Calculated properties

TaS2(0001) [P63/mmc]/PdCoO2(0001) [R-3m] by r²SCAN+rVV10 => work of separation 3.08 J/m², shortest interatomic distance across the interface 2.26 Å, ΔΦ (TaS2 relative to PdCoO2) 1.55 eV
In substituting for Si at the Si(111)/SiO2 interface (abrupt model), 0.49×10¹⁴ per cm² by r²SCAN (remark: includes band bending; an idealized interface; this method failed its lab check) => dopant-induced potential step at the SiO2/Si interface (positive when SiO2 bands rise relative to Si) 0.05 eV
film of As2Te3(100) [C2/m] on LaBO3(100) [Pnma] by r²SCAN+rVV10 with HSE06 band edges => VBO (As2Te3 relative to LaBO3) 2.25 eV, CBO (As2Te3 relative to LaBO3) -3.82 eV
Pd(111) coating on tetragonal zirconia-type ZrO2(101) by r²SCAN+rVV10 (remark: this method failed a lab check: a work of adhesion's change between two substrates) => work of separation 1.33 J/m², adhesion work (no more than twice the surface energy of the metal) 1.33 J/m², contact angle 107 degrees
interface of β-Al1.25Ga0.75O3 with β-Ga2O3 (substrate: β-Al0.75Ga1.25O3(−201)) by a dielectric-dependent hybrid + SOC => CBO (β-Ga2O3 relative to β-Al1.25Ga0.75O3) -1.081 eV, calculated band gap of β-Al1.25Ga0.75O3 6.578 eV, calculated band gap of β-Ga2O3 5.210 eV
C49-TiSi2 on GaP(001) by r²SCAN with HSE06 band edges (remark: this method failed a lab check: a barrier's change between two contacts on one III–V crystal; this method failed a lab check: a barrier's change between two nitrides or other such compounds on Si or Ge) => Schottky barrier height for electrons 1.27 eV, Schottky barrier height for holes 0.97 eV
WSi2(001) [I4/mmm]/OsSi(100) [P213] interface by r²SCAN+rVV10 with HSE06 band edges (remark: this method failed a lab check: a barrier's change between two metals on one substrate) => Schottky barrier height for electrons 0.71 eV, Schottky barrier height for holes 0.09 eV
film of SrTa4O11(10-12) [P6322] on MoS2(0001) [P63/mmc] by r²SCAN+rVV10 with HSE06 band edges => VBO (SrTa4O11 relative to MoS2) -1.35 eV, CBO (SrTa4O11 relative to MoS2) 2.11 eV
InGaP2(110) contacted by Zr3Ir by r²SCAN with HSE06 band edges (remark: this method failed its lab check) => Schottky barrier height for electrons 0.78 eV, Schottky barrier height for holes 0.95 eV
BP(110) [F-43m]/ZrCoBi(110) [F-43m] by r²SCAN+rVV10 => work of separation 2.46 J/m², shortest interatomic distance across the interface 2.17 Å, interfacial dipole energy 1.72 eV
SiO2 with an AlMo overlayer by r²SCAN with HSE06 band edges (remark: a learned potential made the glass; doubtful) => Schottky barrier height for holes 5.276 eV
Os(0001) [P63/mmc]/ScSe(100) [Fm-3m] by r²SCAN+rVV10 => work of separation 2.43 J/m², shortest interatomic distance across the interface 2.55 Å, ΔΦ (Os relative to ScSe) 2.47 eV
interface of GaAs0.25Sb0.75 with AlAs0.5625Sb0.4375 (substrate: InP(001)) by HSE06 + SOC => CBO (AlAs0.5625Sb0.4375 relative to GaAs0.25Sb0.75) 0.155 eV, VBO (GaAs0.25Sb0.75 relative to AlAs0.5625Sb0.4375) 0.764 eV, calculated band gap of GaAs0.25Sb0.75 0.634 eV, calculated band gap of AlAs0.5625Sb0.4375 1.553 eV
film of AgInSe2(101) [I-42d] on CdGeAs2(101) [I-42d], fit 2 by r²SCAN+rVV10 with HSE06 band edges (remark: this method missed its lab check) => VBO (AgInSe2 relative to CdGeAs2) -0.39 eV, CBO (AgInSe2 relative to CdGeAs2) 0.04 eV
Er0.7Zn0.3O1.35/Si interface by r²SCAN (remark: a learned potential made the glass; this method failed its lab check) => dielectric layer mass density 8.138 g/cm^3, high-frequency dielectric constant of the insulator 3.848
3C-SiC(110) contacted by Pd2Ge by r²SCAN with HSE06 band edges (remark: this method failed its lab check) => Schottky barrier height for electrons 0.61 eV, Schottky barrier height for holes 1.61 eV